First-principles data

| crystal | symmetry | case | method | remark | result |
|---|---|---|---|---|---|
| gas-phase reaction WO2F2 → WOF2 + O | - | - | ωB97M(2)//PBE0-D3(BJ) | not checked against measurements | reaction enthalpy ΔrH at T = 298 K 686.1 kJ/mol |
| monoclinic ZrO2 | P21/c | S on O's site, on the O site with 3 Zr neighbours at a mean 2.09 Å, net spin 1 μB at charge +3 and 0 μB at charge +2, in a metastable form at charge +2 | HSE06 hybrid DFT | it has rearranged away from the named sites; one charge is never the lowest (negative U); such values missed their lab check | reorganisation energy λ for q = +3, starting at the q = +2 equilibrium geometry 1.00 eV; SHR in charge state +3, from the geometry of charge state +2 24; effective phonon energy at charge +3, +3/+2 configuration coordinate 34 meV; reorganisation energy λ for q = +2, starting at the q = +3 equilibrium geometry 1.11 eV; SHR in charge state +2, from the geometry of charge state +3 27; effective phonon energy at charge +2, +3/+2 configuration coordinate 35 meV |
| In-Zn-O in the amorphous phase (In:Zn at. ratio 5:1) | - | In atom (bonded to 6 O; 3.50 Å from the defect) at interstitial H (charge -1; as H on metal; nearest metals Zn at 1.6 Å, In at 1.9 Å, In at 2.9 Å, Zn at 3.1 Å and In at 3.5 Å) | LAK on r2SCAN geometries | such values missed their lab check, which had only other elements; a learned potential made the glass; usually not the lowest form at this charge | C_Q(¹¹⁵In) 254 MHz |
| hcp Ru(0001) / C40 TaSi2(0001) junction | - | layers bottom-up, 3:1 surface cells, max. strain 1%, close-packed directions parallel | r2SCAN meta-GGA | an idealized interface | d_int between the lower Ru and the upper TaSi2 2.11 Å; minimum Ru–Si distance across the lower Ru/upper TaSi2 interface 2.36 Å; minimum Ru–Ta distance across the lower Ru/upper TaSi2 interface 2.67 Å |
| Al(111) (clean surface) | - | C atom (in C8H10O2Ru; bonded to 2 H, C and Ru; one of 2 alike) of the adsorbed product of the step Ru(dmbd)(CO)3 → Ru(dmbd)(CO)2* + CO* (dmbd = 2,3-dimethylbutadiene), adsorbate coverage of 0.91 per nm² | r2SCAN ΔSCF on r2SCAN+rVV10 geometries | not checked against measurements; the product may have lower forms | core-level C 1s binding-energy shift (relative to C bonded to 2 H, C and Ru in gaseous Ru(dmbd)(CO)3, after adding the adsorbate-free surface's work function) -1.55 eV; initial-state part of the C 1s shift (relative to C bonded to 2 H, C and Ru in gaseous Ru(dmbd)(CO)3, after adding the adsorbate-free surface's work function) 0.59 eV; final-state (screening) part of the C 1s shift (relative to C bonded to 2 H, C and Ru in gaseous Ru(dmbd)(CO)3, after adding the adsorbate-free surface's work function) -2.14 eV |
| dissociation of adsorbed AlHF2 into AlHF* and F* on Al-terminated RuAl(100) | - | - | r2SCAN+rVV10//rev-vdW-DF2 | this method puts whole depositions too far uphill | reaction energy at infinite separation of the adsorbed species 0.82 eV |
| Ni2Al3 | P-3m1, no. 164 | Al randomly substituted for Ni, Ni-site fraction 15%, overall site fraction 6.0/100 | r2SCAN on PBEsol geometries | - | rough proportion of the projected density of states (PDOS) at the Fermi energy due to aluminum 21 %; rough proportion of the projected density of states (PDOS) at the Fermi energy due to nickel 79 % |
| amorphous InGaZnO4 of low density (4.75 g/cm³) | - | O atom (bonded to 1 In, 1 Ga and 1 Zn at 1.83 to 2.08 Å), defect-free, quenched sample 1 | r2SCAN with semicore states | such values missed their lab check; a learned potential made the glass | ¹⁷O C_Q 4.41 MHz |
| gas-phase reaction SiH2(thf) → SiH2 + THF | - | thf: tetrahydrofuran | a collision-limit estimate on ωB97M(2)//PBE0-D3(BJ) | not checked against measurements | upper-limit estimate of log10(k∞ / s⁻¹) at T = 200 °C 7.1; upper-limit estimate of log10(k∞ / s⁻¹) at T = 300 °C 8.9; upper-limit estimate of log10(k∞ / s⁻¹) at T = 400 °C 10.1 |
| Mg_Ga with added H near the a-Al2O3/a-InGa3Zn2O8 interface | - | 2.3 Å deep in a-InGa3Zn2O8, measured from interface 1 | HISS | one site in one model; not checked against measurements | passivation reaction energy at the midgap Fermi level of amorphous InGa3Zn2O8, chemical potential set by H2 molecules (negative if exothermic) -2.48 eV |
| GaN | P63mc | interstitial H at the extrinsic stacking fault on (0001), charge +1 | HSE06 on r2SCAN geometries | not checked against measurements | energy of segregation from the guest's lower-energy side of the polar fault to its preferred site within or next to the fault (negative when bound) -0.008 eV |
| reaction Ru(chd)(CO)3* + O* → Ru(cyclo[CH2CHCHCHCHCH])(CO)3* + OH* on Ru(0001) precovered with 7.5 O per nm² | - | 1.59 nm² cell, chd: 1,3-cyclohexadiene | optB88-vdW//rev-vdW-DF2 | the same calculation in rev-vdW-DF2 missed its lab check on clean surfaces' barriers | activation barrier from reactants adsorbed at infinite separation 1.52 eV |
| Ni single atom on free-standing 1L 1H-MoS2 with three S column vacancies about one ring | - | - | rev-vdW-DF2 on r2SCAN+rVV10 geometries | the same calculation in r2SCAN+rVV10 missed its lab check | Eb at the lowest-energy site, relative to the free atom (positive = bound) 4.91 eV; relative energy of the permeation transition state (reference: isolated atom) -4.32 eV; ΔE_min (ref. adatom on pristine sheet) -1.49 eV; energy relative to an adatom on the pristine sheet at the transition state for passing through -0.90 eV |
| an interstitial N2 molecule in amorphous In-Zn oxide (In:Zn = 2:1) | - | at a site beside a void where it rests at charge 0 as an N2 molecule, with N bonded to no metal, and N bonded to no metal, Fermi level at the conduction band minimum, against N2 gas | HSE06 (relaxed in HSE06) | a learned potential made the glass; not checked against measurements; without dispersion; one site in one model | formation energy at charge 0 0.76 eV |
| β-gallia | - | chlorine atom occupying an oxygen lattice site, O site (CN = 3, two octahedral Ga neighbors), defect charge +1, defect density 1e20 cm^-3, carrier scattering of phonons excluded, mean over crystal directions | r2SCAN + T-matrix and Boltzmann transport | this method missed its lab check on dopants that give free carriers; the defect's scattering is probably a little low | κ_lat at room temperature with boundary scattering (L = 20 nm) 5.55 W/mK; κ_lat at room temperature with boundary scattering (L = 100 nm) 8.95 W/mK; κ_lat at room temperature with boundary scattering (L = 1000 nm) 13.7 W/mK |
| fully strained (unrelaxed in-plane) epitaxial W layer on V(100) | - | - | DFT (PBEsol) | the same calculation in r2SCAN+rVV10 missed its lab check on wetting | energy change per atom on transferring metal from its unstrained bulk to monolayer 1 (negative when it wets) 0.64 eV; formation energy per atom of monolayer 2 relative to the unstrained bulk metal 0.31 eV; formation energy per atom of monolayer 3 relative to the unstrained bulk metal 0.27 eV; γ(1 ML/substrate) − γ(bare substrate), with μ_metal = E_bulk 1.17 J m-2; per-atom atomization energy of the first adsorbed monolayer, to free atoms and the bare substrate 8.51 eV; energy per film atom to move the first monolayer from on top of the substrate to just below its top layer -0.47 eV |
| Cu(111) (clean surface) | - | C atom (bonded to 2 H, N and C) of intact adsorbed BuNH2, adsorbate coverage of 1.14 per nm² | RPBE ΔSCF on r2SCAN+rVV10 geometries | not checked against measurements; the hole is probably overscreened in this small cell | core-level C 1s binding-energy shift (relative to C bonded to 2 H, N and C in gaseous BuNH2, after adding the adsorbate-free surface's work function) -0.62 eV |
| polar orthorhombic (Pca21) Hf0.5Zr0.5O2 with Sc on 6.25% of the cation sites and Ta on 6.25% of the cation sites | - | stress-free, one quasi-random Hf14Zr14Sc2Ta2O64 cell, single domain, axis 1 the long one and 3 along the polarization as counted from fluorite | r2SCAN meta-GGA | not checked against measurements | stiffness tensor element c11 358 GPa; stiffness tensor element c22 398 GPa; stiffness tensor element c33 391 GPa; stiffness tensor element c23 128 GPa; stiffness tensor element c13 101 GPa; stiffness tensor element c12 136 GPa |
| bilayer of α-In2Se3-type Ga2Se3 (fourfold side up) on α-In2Se3-type Ga2Se3 (fourfold side down) in AbBcA CaBbC stacking | - | stacking listed bottom to top, anions in uppercase | r2SCAN+rVV10 | not checked against measurements; rough, as the fitted sliding curve is poor | interlayer shear mode of rigid layers 11.4 cm⁻¹ |
| gaseous RuOBr⁻ | - | quintet, anion of: bromooxoruthenium | ωB97X-D3(BJ) | - | vibrational zero-point energy 0.078 eV |
| diamond cubic elemental silicon | Fd-3m, no. 227 | complex formed by an interstitial nitrogen atom and arsenic on a lattice site, charge +1, spin 1/2, about C1 symmetry, nucleus: Si with 4 Si at 2.33 to 2.36 Å, 3.72 Å from the atom with the most spin, the higher in isotropic coupling's size of 2 such | PBEsol on HSE06 geometries | this charge is never the stable one | spin density integrated over the atom's Voronoi cell 0.029 electrons |
| methylated a-SiO2 (SiOCH model) with 2.8 Si-CH3 and 1.4 OH per nm² | - | reaction O-H* + AlMe2(OiPr) → O-AlMe2* + iPrOH (AlMe2(OiPr) = isopropoxodimethylaluminium), in-plane cell area 1.45 nm², pressure of the gas 10 Pa | transition-state theory on HSE06-D3(BJ)//r2SCAN+rVV10 | r2SCAN+rVV10 missed its lab check on sticking probabilities; an upper limit; no saddle was found; one patch of a glass that a learned potential made; the slab may have a lower form | log10 of the reactive uptake coefficient at 250 °C 0.0 |
| CH3OH(ad) on a Rh(111) slab preloaded with 1.9 acac ligands per nm² | - | 1.57 nm² cell, acac: acetylacetonate | RPBE//rev-vdW-DF2 | the same calculation in rev-vdW-DF2 missed its lab check on clean surfaces | ΔE_ads (negative for stable adsorption) -0.05 eV |
| 4H-SiC(000-1) covered with H | - | reaction SiCl2(g) + H* → SiHCl2* (insertion in a surface bond) at a surface C atom, slab model with a 0.98 nm² lateral cell | r2SCAN+rVV10 | - | product-state bond length of the newly formed Si–C bond 1.84 Å; product-state bond length of the newly formed Si–H bond 1.47 Å |
| gas-phase dissociation MoMeF4 → MoF4 + CH3 | - | - | ωB97M-V//ωB97X-D3(BJ) | not checked against measurements | D_0 1.82 eV |
| H3PO4-mediated Ge–O bond scission in the SiGe model cluster GeH2(SiH3)-OH in water | - | microsolvated by 3 extra waters, 1 mol/L etchant, associative route | ωB97M-V/C-PCM//B3LYP-D4 | this method missed its lab check | Δ‡G at 25 °C (greatest increase from the reactants or any preceding local minimum) 50.8 kJ/mol; log10 of the reaction rate per bond in 1/s from the Eyring equation at 25 °C with 1 M etchant 3.9 |
| a-In–Ga–Zn–O with cation ratio In:Ga:Zn = 3:2:1 | - | O atom (bonded to 2 In and 2 Ga; 2.47 Å from the defect) at an O vacancy holding two H (charge 0; as two H on metals; the missing O was bonded to 2 In and 1 Zn; nearest metals In at 2.0 Å, Zn at 2.3 Å, In at 2.4 Å, Ga at 2.8 Å and Ga at 3.4 Å) | r2SCAN meta-GGA | such values missed their lab check; a learned potential made the glass | ¹⁷O C_Q -2.94 MHz; electric field gradient asymmetry parameter 0.76 |
| Zr(O2)(H2O)6²⁺ (aq) | - | distorted dodecahedral, singlet, ligand bound by 2 O; ligand, in any protonation state: peroxide | B3LYP-D4/C-PCM with no outer waters | - | largest harmonic wavenumber 3835 cm⁻¹ |
| gaseous SiH3(vinyl) | - | name: vinylsilane | ωB97M-V without VV10//ωB97X-D3(BJ) | not checked against measurements | static isotropic electronic polarizability α_iso 8.10 Å3 |
| Ru substituting for Sc at the Σ5 (310)[001] symmetric tilt grain boundary in L12 Al3Sc | - | 0.95 solute atoms per nm² | r2SCAN meta-GGA | not checked against measurements | energy of segregation from the same kind of site in bulk Al3Sc to the most stable site (negative if bound) -1.08 eV |
| gas-phase reaction ZrPh(NMe2)3 → Zr(NMe2)3 + Ph | - | - | r2SCAN-D4//PBE0-D3(BJ) | not checked against measurements | reaction enthalpy for bond cleavage at 298 K 327.4 kJ/mol |
| ZnMe2 adsorbed on fluorinated monoclinic HfO2(-111), with 18.3 F per nm² | - | molecular adsorption, coverage 0.76 nm⁻² | r2SCAN+rVV10 | the surface is metastable, as it has a lower form | Q_Bader(adsorbate), net 0.04 e; vacuum level shift upon adsorption -0.08 eV |